Calculations on 850 °C-grown Si with 10^18.4/cm³ Ga doping with VASP (PBEsol) yield a log₁₀ of the free-hole density n$_h$ in cm⁻³ of 18.31, an acceptor level measured from the valence-band edge of 0.0362 eV and a supersaturation (μ − μ$_{sat}$) of -0.408 eV.
With r2SCAN+rVV10, we obtain for CaSe$_3$Si (C2/c) a crystal density of 3.88 g/cm3, an E$_{hull}$ (compound itself excluded from the hull) of 74 meV atom⁻¹ and an atomization energy per atom of 4.19 eV/atom.
With VASP (PBE, initial state), we obtain for the H$_2$N–Si–CH$_2$–Si(NH)–OH surface dimer under +0.5% strain an O 1s chemical shift of 0.08 eV and a Si 2p chemical shift for the right-hand atom of 0.36 eV.
Calculations on synthetic diamond (C) grown at 1700 °C and containing boron impurities at 10^20.05 per cm³ with HSE (25% exact exchange, 33% in cubic BN) defect energies in mass action (remark: in holes, at the solubility limit) yield a log10 of the doping limit in cm⁻³ of 18.43.
Calculations on FePW (Pnma) with DFT (r2SCAN) (remark: the magnetic order is undecided) yield a maximum local magnetic moment of 0.17 μB, a spontaneous magnetization of 0.00 T, an absolute DOS spin polarization at E$_F$ of 0.0 % and an energy gain of the FM state over the most stable alternative spin configuration of -1 meV per magnetic atom.
With HSE06 momentum matrix elements and transition energies, we obtain for Sr incorporated into Ga$_{30}$In$_6$N$_{36}$ an electron radiative capture coefficient of 0.0949 10⁻¹³ cm³/s.
With r2SCAN+D4, we obtain for BClO (Pca2$_1$) a heat of formation of -1.85 eV/atom.
Calculations on Mg$_2$Ni$_2$Si (Immm) with DFT (r2SCAN) yield a heat of formation of -0.37 eV/atom.
With DFT (r2SCAN), we obtain for Au$_2$Hf$_2$NaRu (P4/mmm) a calculated energy gap of 0.00 eV.
With DFT (r2SCAN), we obtain for Al$_3$NiPd$_2$ (Cmmm) a calculated energy gap of 0.00 eV.
With DFT (r2SCAN), we obtain for the IrRe (0 1 1) surface (Pmma) a surface energy σ of 3.45 J m-2.
With hybrid DFT (HSE06), we obtain for Ag$_2$O$_3$Pt$_2$ (I4$_1$/amd) a calculated energy gap of 1.46 eV.
With r2SCAN+rVV10, we obtain for the (10-10) AsBr3O4Pb3 surface (R3m) a semilocal EA of 2.49 eV and an E$_{vac}$ − E$_{VBM}$ (semilocal DFT) of 6.38 eV.
Calculations on SnS with Na impurities at 10^20.02 cm⁻³, grown at 600 °C under conditions corresponding to 0.9 on a scale from anion-poor (0) to anion-rich (1) with our DFT code (r2SCAN) (remark: in holes, at the solubility limit) yield a log10 of the doping limit in cm⁻³ of 20.63.
Measurements on Zr3N4 (cubic (c-Zr3N4), I-43d) find a density of 7.15 g/cm³. Calculations on Zr3N4 (P2/m) with DFT (r2SCAN) yield a crystal density of 5.07 g/cm3 and an atomization energy per atom of 6.65 eV/atom.
Experiment gives CsSe3YZn (orthorhombic, Cmcm) a density of 4.864 g/cm³ (153 K, calculated from lattice parameters, X-ray). With r2SCAN+rVV10, we obtain for CsSe$_3$YZn (Cmcm) (non-spin-polarized) a crystal density of 4.90 g/cm3 and an atomization energy per atom of 4.15 eV/atom.
With r2SCAN+rVV10, we obtain for Te$_4$TlY (P4/nbm) a total magnetic moment per atom of 0.00 Bohr magnetons per atom.
With DFT (r2SCAN), we obtain for ordered Na$_{0.5}$Li$_{0.5}$F (R$\bar{3}$m) a heat of formation of -3.02 eV/atom.
Calculations on AgSbO3 (Fd-3m) with DFT (r2SCAN) yield a heat of formation of -1.15 eV/atom.
With r2SCAN+rVV10, we obtain for Br$_5$InSeTi (Pc) a cell volume per atom of 29.0 A^3/atom.
Calculations on CuGaSiTe$_4$ (I$\bar{4}$) with hybrid DFT (HSE06) yield a calculated energy gap of 1.56 eV.
Calculations on NiSi$_2$Sr (Cmcm) with DFT (r2SCAN) yield a calculated energy gap of 0.00 eV.
With r2SCAN+rVV10, we obtain for SrPbSnF6 (Aem2) a heat of formation of -3.11 eV/atom.
Calculations on Si: silicon with 3 As added and 4 Si removed, in charge state +1, structure 3c6045 with our DFT code (PBEsol) yield an energy relative to the starting structure of -0.68 eV.